First-principles data

* NOF in P212121: rVV10 (remark: doubtful) a-axis length 3.854 Å, lattice parameter b 3.987 Å, length of lattice vector c 10.55 Å